{"formula": "elemental ruthenium", "sg": "P63/mmc, hexagonal", "case": "magnesium on a lattice site (Mg_Ru)", "xc": "LAK + defect scattering theory", "residual resistivity in the dilute limit (averaged over directions) [μΩ cm per at.%]": 6.72}